DFT results

[transition-state theory on r2SCAN+rVV10 (no better than guessing on published processes)] clean Ru(0001) vs. SiOCH modelled as methylated a-SiO2 with 2.8 Si-CH3/nm² and 1.4 OH/nm², initial uptake of tricarbonyl(trimethylenemethane)ruthenium after the inhibitor trimethoxy(propyl)silane (100 Pa; a full layer wherever it stays), precursor at 10 Pa (remark: this method missed its lab check on sticking probabilities; first steps on ideal surfaces, not a film's selectivity; one patch of a glass that a learned potential made; the slab may have a lower form; this approach missed its lab check on selectivity; uptake on Ru(0001) may be too high; uptake on SiOCH may be too low): log10 of the uptake rate on Ru(0001) over that on SiOCH (150 °C) = 4.6